Simulation summary

r2SCAN predicts that substitutional Sn on the Si site at the C core of the basal 30° Shockley partial dislocation in SiC (P6₃mc, No. 186) (4H polytype, Burgers vector 1/3⟨1-100⟩, line along ⟨11-20⟩, glide plane (0001), core structure: glide set, with its core atoms paired along the line, one defect per 12.3 Å of line) (remark: this method missed its lab check in Si) has a binding energy to the dislocation (positive = attractive) at a Fermi level 0.44 eV above the VBM of 0.79 eV and a binding energy to the dislocation (positive = attractive) at a Fermi level 1.85 eV above the VBM of 1.11 eV. r2SCAN predicts that 90° Shockley partial dislocation with an C interstitial in Si (Fd3̄m, No. 227) (Burgers vector 1/6⟨112⟩, line along ⟨110⟩, glide plane (111), core structure: glide set, with the single-period reconstruction, one defect per 15.4 Å of line) (remark: this method missed its lab check) has a segregation energy to the dislocation for charge state 0, sign chosen so that positive means attraction of 2.16 eV and a segregation energy to the dislocation for charge state -1, sign chosen so that positive means attraction of 2.38 eV.